Computed values

We ran B3LYP-D4/C-PCM on the intermediate in the aqueous cleavage of the Si-N bond of Si(NHSiH3)3-NH2 (a cluster model of silicon nitride) by acid hydrolysis with H3O⁺ (3 further explicit waters, etchant at 1 mol/L, associative path; at this point: adduct) and found that its Si–N distance to the leaving group is 1.990 Å, its length of the new Si-O bond is 1.919 Å and its angle between the newly bound group and the leaving group at the reaction center is 177 deg.

We ran B3LYP-D4/C-PCM on the transition state of the second step of aqueous silicon–nitrogen bond cleavage by HF in the silicon nitride model compound Si(NHSiH3)(OH)2–NHSiH3 (3 further explicit waters, etchant at 1 mol/L, associative path; at this point: Si-N breaks) and found that its Si–N distance to the leaving group is 2.660 Å and its absolute value of the imaginary frequency is 74 cm-1.

We ran B3LYP-D4/C-PCM on the second intermediate in the aqueous cleavage of the Si-N bond of Si(NH2)2-NH in the ring Si(NH2)2NH(SiH2NH)2 (a cluster model of silicon nitride) by H3PO4 (3 further explicit waters, etchant at 1 mol/L, associative path; at this point: adduct) and found that its Si–N distance to the leaving group is 1.991 Å, its length of the new Si-O bond is 1.672 Å and its angle between the newly bound group and the leaving group at the reaction center is 86 deg.

When the third transition state in the aqueous cleavage of the Si-N bond of Si(NH2)2(OH)-NHSiH3 (a cluster model of silicon nitride) by water (helped by NH3) (3 further explicit waters, etchant at 1 mol/L, associative path; at this point: H transfer) is calculated with B3LYP-D4/C-PCM, the Si–N distance to the leaving group is 1.923 Å and the absolute value of the imaginary frequency is 984 cm-1.

When the first transition state in the aqueous cleavage of the Si-N bond of SiH-NH at a corner of the cage Si4(NH)6, whose other corners bear H (a cluster model of silicon nitride) by OH⁻ (3 further explicit waters, etchant at 1 mol/L, associative path; at this point: Si-O forms) is calculated with B3LYP-D4/C-PCM, the Si–N distance to the leaving group is 1.784 Å, the absolute value of the imaginary frequency is 136 cm-1, the forming Si–O bond distance is 2.458 Å and the angle θ between the incipient bond and the bond to the leaving group (LG) is 175 deg.

When the intermediate in the aqueous cleavage of the Si-N bond of SiH-NH at a corner of the cage Si4(NH)6, whose other corners bear H (a cluster model of silicon nitride) by OH⁻ (3 further explicit waters, etchant at 1 mol/L, associative path; at this point: adduct) is calculated with B3LYP-D4/C-PCM, the Si–N distance to the leaving group is 1.921 Å, the length of the new Si-O bond is 1.832 Å and the angle between the newly bound group and the leaving group at the reaction center is 174 deg.

We ran ωB97X-D3(BJ) on the transition state of the gas-phase reaction Si(CH3)3(NHSi(CH3)3) + SiCl(OSiH3)3 → SiCl(CH3)3 + Si(CH3)3(NHSi(OSiH3)3) (singlet path; second reactant: a molecular model of a chloride; surface modeled: silica) and found that its breaking Si–N bond length is 2.19 Å, its Mayer bond order for the Si-N bond being cleaved is 0.51, its breaking Si–Cl bond length is 3.07 Å, its Mayer bond order for the Si-Cl bond being cleaved is 0.12, its forming Si–Cl bond length is 2.28 Å and its Mayer bond index for the forming Si-Cl bond is 0.75.

We ran B3LYP-D4/C-PCM on the fifth transition state in the aqueous cleavage of the Si-N bond of Si(SiH3)(NH2)2-NHSiH3 (a cluster model of silicon-rich nitride) by water (helped by H3PO4) (3 further explicit waters, etchant at 1 mol/L, associative path; at this point: Si-N breaks) and found that its Si–N distance to the leaving group is 2.422 Å and its absolute value of the imaginary frequency is 83 cm-1.